Simulation summary

| Formula | System | Theory | Remark | Result |
|---|---|---|---|---|
| amorphous In-Ga-Zn-O (In:Ga:Zn = 1:3:6) | O atom (neighbours Ga at 1.82 Å (which has 4 O), Ga at 1.84 Å (4 O), Zn at 1.97 Å (4 O)), pristine, quenched model 6, 1 eV broadening, energies calibrated against the measured ZnO peak | r²SCAN with a full core hole | not checked against measurements; a learned potential made the glass | peak absorption cross section at the oxygen K edge (1st peak out of 3) 1.03 Mb; σ_peak (O K-edge, 2nd of 3 peaks) 1.20 Mb; peak absorption cross section σ_peak at the oxygen K edge (3rd peak out of 3) 0.36 Mb |
| amorphous indium gallium oxide with an atomic In:Ga ratio of 1:1 | O atom (neighbours Ga at 1.82 Å (which has 4 O), Ga at 1.86 Å (5 O), In at 2.09 Å (5 O)), pristine, quenched model 6, 1 eV broadening, energies calibrated against the measured ZnO peak | r²SCAN with half a core hole | not checked against measurements; a learned potential made the glass | peak absorption cross section at the oxygen K edge (1st peak out of 3) 1.49 Mb; σ_peak (O K-edge, 2nd of 3 peaks) 1.69 Mb; peak absorption cross section σ_peak at the oxygen K edge (3rd peak out of 3) 0.38 Mb |
| amorphous indium zinc oxide with an atomic In:Zn ratio of 2:1 | O atom (neighbours Zn at 2.13 Å (which has 4 O), In at 2.16 Å (6 O), In at 2.16 Å (5 O), In at 2.24 Å (6 O); 1.73 Å from the defect) at an O vacancy (charge +2; the missing O was bonded to 3 In and 1 Zn; nearest metals Zn at 2.0 Å, In at 2.4 Å, In at 2.5 Å, In at 2.6 Å and In at 3.3 Å), spectrum broadened by 1 eV, photon energies calibrated using the experimental ZnO peak | LAK with a full core hole on r²SCAN geometries | not checked against measurements; a learned potential made the glass | peak absorption cross section at the oxygen K edge (1st peak out of 3) 1.07 Mb; σ_peak (O K-edge, 2nd of 3 peaks) 0.70 Mb; peak absorption cross section σ_peak at the oxygen K edge (3rd peak out of 3) 0.46 Mb |
| low-density amorphous InGaZnO4 (5.53 g/cm³) | O atom (neighbours Ga at 1.81 Å (which has 4 O), Ga at 1.86 Å (3 O), In at 2.14 Å (6 O); 3.06 Å from the defect) at an O vacancy (charge 0; the missing O was bonded to 1 Ga and 2 Zn; nearest metals Ga at 1.4 Å, Zn at 1.8 Å, Ga at 2.9 Å, Zn at 3.1 Å and Ga at 3.8 Å), spectrum broadened by 1 eV, photon energies calibrated using the experimental ZnO peak | r²SCAN with a full core hole | not checked against measurements; a learned potential made the glass | peak absorption cross section at the oxygen K edge (1st peak out of 3) 0.70 Mb; σ_peak (O K-edge, 2nd of 3 peaks) 1.10 Mb; peak absorption cross section σ_peak at the oxygen K edge (3rd peak out of 3) 0.38 Mb |
| amorphous In-Ga-Zn oxide (In:Ga:Zn = 3:2:1) | O atom (neighbours Ga at 1.88 Å (which has 4 O), Zn at 2.07 Å (4 O), In at 2.10 Å (4 O), Zn at 2.49 Å (5 O); 2.48 Å from the defect) at an O vacancy (charge +2; the missing O was bonded to 1 In, 1 Ga and 2 Zn; nearest metals In at 2.2 Å, Zn at 2.3 Å, Ga at 2.5 Å, Zn at 2.6 Å and In at 3.6 Å), 1 eV broadening, energy scale calibrated to ZnO's measured peak | r²SCAN with half a core hole | not checked against measurements; a learned potential made the glass; includes a lasting rearrangement of the glass | peak absorption cross section at the oxygen K edge (1st peak out of 2) 1.29 Mb; σ_peak (O K-edge, 2nd of 2 peaks) 1.03 Mb |
| amorphous In-Ga-Zn oxide (In:Ga:Zn = 10:1:1) | O atom (neighbours Ga at 1.82 Å (which has 4 O), In at 2.08 Å (4 O), In at 2.17 Å (5 O); 2.42 Å from the defect) at an O vacancy (charge +2; the missing O was bonded to 3 In and 1 Ga; nearest metals Ga at 2.2 Å, In at 2.3 Å, In at 2.8 Å and Ga at 3.9 Å), 1 eV broadening, energy scale calibrated to ZnO's measured peak | r²SCAN with a full core hole | not checked against measurements; a learned potential made the glass; includes a lasting rearrangement of the glass | peak absorption cross section at the oxygen K edge (1st peak out of 2) 0.92 Mb; σ_peak (O K-edge, 2nd of 2 peaks) 0.88 Mb |
| amorphous In-Ga-Zn-O (In:Ga:Zn = 2:1:3) | O atom (neighbours Ga at 1.88 Å (which has 4 O), Zn at 2.07 Å (4 O), Zn at 2.10 Å (4 O), In at 2.17 Å (6 O)), pristine, quenched model 2, 1 eV broadening, energies calibrated against the measured ZnO peak | LAK with a full core hole on r²SCAN geometries | not checked against measurements; a learned potential made the glass | peak absorption cross section at the oxygen K edge (1st peak out of 4) 1.15 Mb; σ_peak (O K-edge, 2nd of 4 peaks) 1.13 Mb; peak absorption cross section σ_peak at the oxygen K edge (3rd peak out of 4) 0.81 Mb; σ_abs at the 4th of 4 O K-edge maxima 0.36 Mb |
| amorphous gallium zinc oxide with an atomic Ga:Zn ratio of 1:1 | O atom (neighbours Ga at 1.77 Å (which has 4 O), Ga at 1.78 Å (4 O)), pristine, quenched model 8, 1 eV broadening, energies calibrated against the measured ZnO peak | r²SCAN with a full core hole | not checked against measurements; a learned potential made the glass | peak absorption cross section at the oxygen K edge (1st peak out of 3) 1.07 Mb; σ_peak (O K-edge, 2nd of 3 peaks) 0.46 Mb; peak absorption cross section σ_peak at the oxygen K edge (3rd peak out of 3) 0.47 Mb |
| amorphous Ga2O3 (a-Ga2O3) | O atom (neighbours Ga at 1.79 Å (which has 4 O), Ga at 1.88 Å (5 O), Ga at 1.92 Å (6 O)), pristine, quenched model 5, 1 eV broadening, energies calibrated against the measured ZnO peak | LAK with a full core hole on r²SCAN geometries | not checked against measurements; a learned potential made the glass | peak absorption cross section at the oxygen K edge (1st peak out of 3) 1.32 Mb; σ_peak (O K-edge, 2nd of 3 peaks) 0.85 Mb; peak absorption cross section σ_peak at the oxygen K edge (3rd peak out of 3) 0.76 Mb |
| amorphous gallium zinc oxide with an atomic Ga:Zn ratio of 1:2 | O atom (neighbours Ga at 1.80 Å (which has 4 O), Ga at 1.89 Å (4 O), Zn at 1.98 Å (4 O)), pristine, quenched model 3, 1 eV broadening, energies calibrated against the measured ZnO peak | r²SCAN with half a core hole | not checked against measurements; a learned potential made the glass | peak absorption cross section at the oxygen K edge (1st peak out of 2) 1.51 Mb; σ_peak (O K-edge, 2nd of 2 peaks) 0.49 Mb |
| amorphous gallium zinc oxide with an atomic Ga:Zn ratio of 1:5 | O atom (neighbours Ga at 1.86 Å (which has 4 O), Zn at 2.02 Å (4 O), Zn at 2.11 Å (4 O), Zn at 2.14 Å (4 O)), pristine, quenched model 6, 1 eV broadening, energies calibrated against the measured ZnO peak | r²SCAN with a full core hole | not checked against measurements; a learned potential made the glass | peak absorption cross section at the oxygen K edge (1st peak out of 2) 1.38 Mb; σ_peak (O K-edge, 2nd of 2 peaks) 0.41 Mb |
| amorphous Ga-Zn oxide (Ga:Zn = 5:1) | O atom (of a hydroxyl; neighbours Ga at 1.90 Å (which has 4 O), Zn at 1.97 Å (4 O); H at 1.032 Å; 1.03 Å from the defect) at interstitial H (charge +1; as a hydroxyl; nearest metals Ga at 2.3 Å, Zn at 2.3 Å, Ga at 2.7 Å, Ga at 3.0 Å and Ga at 3.6 Å), 1 eV broadening, energy scale calibrated to ZnO's measured peak | LAK with a full core hole on r²SCAN geometries | not checked against measurements; a learned potential made the glass | peak absorption cross section at the oxygen K edge (1st peak out of 4) 1.04 Mb; σ_peak (O K-edge, 2nd of 4 peaks) 0.88 Mb; peak absorption cross section σ_peak at the oxygen K edge (3rd peak out of 4) 0.96 Mb; σ_abs at the 4th of 4 O K-edge maxima 0.51 Mb |
| amorphous indium zinc oxide with an atomic In:Zn ratio of 1:2 | O atom (of a hydroxyl; neighbours Zn at 2.02 Å (which has 4 O), In at 2.16 Å (5 O), In at 2.34 Å (6 O); H at 1.010 Å; 1.01 Å from the defect) at interstitial H (charge +1; as a hydroxyl; nearest metals Zn at 2.4 Å, Zn at 2.6 Å, Zn at 2.6 Å, In at 2.7 Å and In at 2.8 Å), spectrum broadened by 1 eV, photon energies calibrated using the experimental ZnO peak | r²SCAN with a full core hole | not checked against measurements; a learned potential made the glass | peak absorption cross section at the oxygen K edge (1st peak out of 2) 0.76 Mb; σ_peak (O K-edge, 2nd of 2 peaks) 1.65 Mb |
| amorphous In-Ga-Zn oxide (In:Ga:Zn = 1:2:1) | O atom (neighbours Ga at 1.85 Å (which has 4 O), In at 2.10 Å (6 O), In at 2.11 Å (6 O)), defect-free, quenched sample 6, 1 eV broadening, energy scale calibrated to ZnO's measured peak | r²SCAN with a full core hole | not checked against measurements; a learned potential made the glass | peak absorption cross section at the oxygen K edge (1st peak out of 2) 1.08 Mb; σ_peak (O K-edge, 2nd of 2 peaks) 0.72 Mb |
| amorphous gallium zinc oxide with an atomic Ga:Zn ratio of 2:1 | O atom (neighbours Ga at 1.81 Å (which has 4 O), Ga at 1.84 Å (4 O), Ga at 1.90 Å (5 O)), pristine, quenched model 1, 1 eV broadening, energies calibrated against the measured ZnO peak | r²SCAN with a full core hole | not checked against measurements; a learned potential made the glass | peak absorption cross section at the oxygen K edge (1st peak out of 2) 1.20 Mb; σ_peak (O K-edge, 2nd of 2 peaks) 1.12 Mb |
| amorphous In-Ga-Zn-O (In:Ga:Zn = 1:3:2) | O atom (neighbours Ga at 1.85 Å (which has 4 O), Zn at 1.88 Å (4 O), Ga at 1.92 Å (4 O)), pristine, quenched model 8, 1 eV broadening, energies calibrated against the measured ZnO peak | LAK with a full core hole on r²SCAN geometries | not checked against measurements; a learned potential made the glass | peak absorption cross section at the oxygen K edge (1st peak out of 3) 1.43 Mb; σ_peak (O K-edge, 2nd of 3 peaks) 0.87 Mb; peak absorption cross section σ_peak at the oxygen K edge (3rd peak out of 3) 0.38 Mb |
| amorphous indium zinc oxide with an atomic In:Zn ratio of 5:1 | O atom (neighbours Zn at 1.86 Å (which has 4 O), In at 2.03 Å (5 O), In at 2.12 Å (5 O); 2.11 Å from the defect) at an O vacancy (charge +2; the missing O was bonded to 3 In; nearest metals In at 2.1 Å, In at 2.1 Å, In at 2.7 Å, Zn at 3.0 Å and In at 3.8 Å), spectrum broadened by 1 eV, photon energies calibrated using the experimental ZnO peak | r²SCAN with a full core hole | not checked against measurements; a learned potential made the glass | peak absorption cross section at the oxygen K edge (1st peak out of 2) 1.09 Mb; σ_peak (O K-edge, 2nd of 2 peaks) 0.72 Mb |
| amorphous indium gallium oxide with an atomic In:Ga ratio of 1:2 | O atom (neighbours Ga at 1.86 Å (which has 4 O), In at 2.06 Å (4 O), In at 2.14 Å (5 O)), pristine, quenched model 8, 1 eV broadening, energies calibrated against the measured ZnO peak | LAK with a full core hole on r²SCAN geometries | not checked against measurements; a learned potential made the glass | peak absorption cross section at the oxygen K edge (1st peak out of 3) 0.93 Mb; σ_peak (O K-edge, 2nd of 3 peaks) 0.75 Mb; peak absorption cross section σ_peak at the oxygen K edge (3rd peak out of 3) 0.52 Mb |